## SiOCH model surface of methylated a-SiO₂ (2.8 Si-CH₃/nm², 1.4 OH/nm²), dimethylbis(methylcyclopentadienyl)hafnium adsorbed, 1.45 nm² periodic slab model
HSE06-D3(BJ)//r2SCAN+rVV10 results
remark: not checked against measurements; one patch of a glass that a learned potential made; the slab may have a lower form
molecular adsorption energy (negative if bound): -0.95 eV

## MgCp2 adsorbed on bare Ir(111), adsorbed as the whole molecule, 0.98 per square nanometre
vdW-DF2 results
remark: partly dissociated, with a bond stretched by over 18%
shortest bond from adsorbate Mg to surface Ir: 2.72 Å

## theta-Al2O3 (space group C2/m), vacancy of Al next to a vacancy of O, charge +1, spin 1, on the Al site with 4 O at a mean 1.77 Å and the O site with 3 Al at a mean 1.83 Å, about C1 symmetry, nucleus: O with 3 Al at 1.79 to 1.94 Å, 4.8 Å from the atom with the most spin
PBEsol on HSE06 geometries results
isotropic ¹⁷O hyperfine coupling a: -14.6 MHz
axial ¹⁷O hyperfine coupling b (A∥ = a + 2b): -32.7 MHz
quadrupole coupling eQVzz/h of ¹⁷O: -5.02 MHz
net spin on the atom (in its Voronoi cell): 0.413 electrons

## a-InGaO (In:Ga = 2:1), Ga atom (bonded to 4 O at 1.83 to 1.90 Å), undefected host, quenched structure no. 1
r2SCAN with semicore states results
remark: such values missed their lab check; a learned potential made the glass
quadrupole coupling C_Q of ⁷¹Ga: -16.5 MHz